Computed values

PuAl3 (space group R-3m), +3.6% uniaxial strain along [11-20]
functional: DFT-HSE06
remark: not the ground state
calculated band gap: 0.00 eV

Cu6InSn (space group P-6m2, #187), -0.75% (0001) biaxial strain
functional: DFT-r2SCAN
strain normal to the (0001) plane: 0.597 %

SiHI3 (space group P6_3, #173), external pressure of 2 GPa
functional: rVV10
calculated smallest direct gap: 2.736 eV

Pd4CuIn (space group C2/m)
functional: DFT-PBEsol
density of states within about 0.2 eV of the Fermi level: 0.450 states/eV per atom

CoAl2Si2 (space group C2/m, #12)
functional: MACE-MPA-0 (machine-learned potential)
formation energy: -0.29 eV per atom

NbWAl2Rh2 (space group Imm2, #44), at the lattice parameters of NbWRu2Rh2
functional: DFT-r2SCAN
density of states within about 0.2 eV of the Fermi level: 0.851 states/eV per atom

Na2InBO4 (space group I-4, #82)
functional: SevenNet-l3i5 (machine-learned potential)
volume: 12.3 Å³ per atom

MnWP2 (space group P6_3/mmc, #194)
functional: DFT (LDA)
remark: doubtful
spin polarisation near the Fermi level: -14.49 %

Ti3GaC (space group Pm-3m), +3% biaxial strain in the (001) plane, other dimensions held
functional: r2SCAN-L
calculated band gap: 0.00 eV

BaNi2Ga5 (space group Immm, #71)
functional: DFT-r2SCAN
volume: 18.2 Å³ per atom

InCuS (space group R-3m, #166)
functional: MACE-MPA-0 (machine-learned potential)
lowest optical phonon at the zone centre (negative if imaginary): -53.29 cm⁻¹

Hg2Zn5S7 (space group I-4m2, #119)
functional: Stillinger-Weber (force field)
bulk modulus: 76 GPa

Cs2PbZn2S4 (space group C2/m, #12)
functional: WC
hole mass (harmonic mean over directions): 1.178 m_e

ordered Hg0.125Cd0.875S0.75Se0.25 (space group P3m1, #156)
functional: Stillinger-Weber (force field)
remark: without LO-TO splitting
highest zone-center phonon frequency: 375 cm⁻¹

TiV2S6 (space group P-31m, #162)
functional: DFT (LDA)
net magnetic moment: 0.11 μB per atom

ZrClI3 (space group P6_3mc, #186)
functional: HSE06+D3
calculated band gap: 3.71 eV